Relaxed structures from a DFT study of the aqueous oxidation of the Si-Si bond of SiF3-SiH2CH3 (a cluster model of carbon-doped silicon) by HO2⁻; 3 further explicit waters, multistep oxidation

They can include metastable forms and fragments. Learned potentials proposed many of the starting structures.

The reactants' complex (1 C, 3 F, 12 H, 5 O and 2 Si atoms, charge -1, singlet), relaxed in B3LYP-D4 in a continuum of water:
23
pbc="F F F"
C -0.326 -2.731 0.647
Si 0.335 -1.276 1.616
Si -1.339 0.327 1.87
F -1.783 0.354 3.434
F -2.754 0.018 1.165
F -1.015 1.886 1.635
O -0.879 0.443 -0.701
O 0.343 0.878 -1.365
O -0.469 2.679 -3.097
O 1.658 2.47 0.304
O 1.683 -1.259 -2.143
H -0.628 -2.427 -0.366
H 0.453 -3.505 0.562
H -1.198 -3.17 1.158
H 1.506 -0.631 0.984
H 0.715 -1.688 2.994
H 1.146 1.854 -0.301
H -1.156 -0.331 -1.22
H -0.159 1.996 -2.422
H -0.51 3.511 -2.604
H 1.043 2.647 1.031
H 1.179 -0.453 -1.812
H 2.154 -1.591 -1.366

The products' complex (1 C, 3 F, 12 H, 5 O and 2 Si atoms, charge -1, singlet), relaxed in B3LYP-D4 in a continuum of water:
23
pbc="F F F"
C 0.213 0.377 -2.42
Si 1.715 -0.037 -1.406
Si 0.943 1.366 1.212
F 1.312 2.579 0.054
F 2.061 2.032 2.215
F 0.57 0.24 2.447
O -0.655 1.876 1.259
O 1.431 0.149 0.21
O -2.596 0.055 0.555
O -1.46 -2.35 -0.108
O 0.389 -2.497 1.98
H -0.643 -0.248 -2.117
H 0.414 0.193 -3.489
H -0.067 1.435 -2.298
H 2.881 0.787 -1.823
H 2.083 -1.465 -1.59
H -1.871 -1.473 0.096
H -0.83 2.625 0.669
H -1.914 0.701 0.859
H -3.197 -0.049 1.308
H -1.071 -2.246 -0.989
H 0.522 -1.546 2.157
H -0.232 -2.503 1.217

An intermediate (1 C, 3 F, 12 H, 5 O and 2 Si atoms, charge -1, singlet), relaxed in B3LYP-D4 in a continuum of water:
23
pbc="F F F"
C -0.32 2.11 -1.119
Si -0.822 2.068 0.694
Si 0.714 0.739 1.905
F 0.633 0.279 3.485
F 1.607 2.135 2.343
F 2.083 0.089 1.234
O 0.195 -1.978 1.717
O -0.279 -0.637 1.37
O -1.961 -1.24 -0.678
O 1.831 -2.245 -0.454
O 0.049 -1.682 -2.471
H -0.336 1.094 -1.544
H 0.7 2.51 -1.228
H -1.005 2.743 -1.707
H -2.222 1.57 0.809
H -0.829 3.457 1.237
H -1.399 -0.994 0.099
H -0.731 -1.514 -1.883
H -2.402 -2.063 -0.418
H 0.77 -2.189 0.933
H 2.244 -1.4 -0.208
H 0.232 -0.827 -2.89
H 1.246 -2.025 -1.222

An intermediate (1 C, 3 F, 12 H, 5 O and 2 Si atoms, charge -1, singlet), relaxed in B3LYP-D4 in a continuum of water:
23
pbc="F F F"
C 2.948 -0.197 0.379
Si 1.378 -1.216 0.535
Si -0.006 -1.182 -1.356
F -1.266 -1.986 -0.372
F -0.134 -2.458 -2.398
F 1.194 -0.49 -2.367
O -3.127 0.417 0.23
O -3.241 -0.821 0.962
O -1.026 0.112 -1.67
O 0.069 2.444 -0.648
O -1.307 1.785 1.634
H 2.699 0.853 0.151
H 3.534 -0.217 1.311
H 3.581 -0.579 -0.438
H 1.733 -2.629 0.869
H 0.59 -0.716 1.703
H -2.531 -1.367 0.541
H -0.73 2.068 0.879
H -1.851 0.134 -1.14
H -0.259 1.648 -1.13
H 1.029 2.322 -0.587
H -2.497 0.951 0.799
H -0.78 1.124 2.11

An intermediate (1 C, 3 F, 12 H, 5 O and 2 Si atoms, charge -1, singlet), relaxed in B3LYP-D4 in a continuum of water:
23
pbc="F F F"
C -0.543 -2.362 0.091
Si -1.746 -0.923 0.287
Si -0.774 1.248 0.419
F -1.745 2.034 -0.72
F -1.725 1.741 1.734
F 0.207 2.629 0.616
O 1.616 1.375 -1.121
O 0.419 0.589 -0.751
O 0.455 0.432 1.94
O 2.941 0.11 0.959
O -0.473 -0.03 -3.271
H -0.035 -2.311 -0.885
H 0.229 -2.328 0.876
H -1.06 -3.333 0.159
H -2.551 -1.178 1.525
H -2.743 -1.015 -0.83
H -0.193 0.195 -2.352
H -1.438 -0.084 -3.223
H 0.507 1.005 2.721
H 3.139 -0.814 0.744
H 1.395 0.27 1.646
H 1.438 2.225 -0.667
H 2.681 0.523 0.104
